When NdGaTe2 (space group R-3m) is calculated with r²SCAN, the volume is 33.1 Å³/atom.

We ran r²SCAN on Ti3MoB4 (space group Pm) and found that its volume is 10.4 Å³/atom.

We ran r²SCAN on Co5Ir2 (space group C2/m) and found that its volume is 12.2 Å³/atom.

When AgMg31O32 (space group P4/mmm) is calculated with r2SCAN0, the volume is 9.2 Å³/atom.